DFT results

* Sr2Cu2TeSF2 (space group P4mm): r2SCAN elastic constant (C11) 129 GPa, elastic constant (C12) 26.8 GPa, elastic constant (C13) 47.9 GPa, elastic constant (C33) 84.9 GPa, elastic constant (C44) 23.9 GPa, elastic constant (C66) 20.1 GPa
* Na4Al3Si3O12Cl (space group P-43n): r2SCAN elastic constant (C11) 91.7 GPa, elastic constant (C12) 43.1 GPa, elastic constant (C44) 35.5 GPa
* Ba4Ti3O10 (space group Fmm2): r2SCAN elastic constant (C11) 228 GPa, elastic constant (C12) 81.0 GPa, elastic constant (C13) 6.8 GPa, elastic constant (C22) 222 GPa, elastic constant (C23) 78.7 GPa, elastic constant (C33) 191 GPa
* TeSe2 (space group C2): r2SCAN+rVV10 and r2SCAN elastic constant (C46) -11.9 GPa
* CrTiMoO6 (space group P4_2nm): r2SCAN+U and HSE06 elastic constant (C11) 312 GPa, elastic constant (C12) 210 GPa, elastic constant (C13) 169 GPa, elastic constant (C33) 434 GPa, elastic constant (C44) 125 GPa, elastic constant (C66) 229 GPa
* C4H6CuO5 (space group Pmn2_1): r2SCAN+rVV10 and HSE06 elastic constant (C11) 79.0 GPa, elastic constant (C12) 14.7 GPa, elastic constant (C13) 24.1 GPa, elastic constant (C22) 26.2 GPa, elastic constant (C23) 12.1 GPa, elastic constant (C33) 24.7 GPa
* LiMgAlH6 (space group P321): r2SCAN elastic constant (C11) 99.4 GPa, elastic constant (C12) 23.0 GPa, elastic constant (C13) 25.6 GPa, elastic constant (C33) 82.4 GPa, elastic constant (C44) 34.4 GPa, elastic constant (C14) 2.2 GPa
* sodalite-type tetracalcium trialuminate: r2SCAN elastic constant (C11) 141 GPa, elastic constant (C12) 81.3 GPa, elastic constant (C44) 39.4 GPa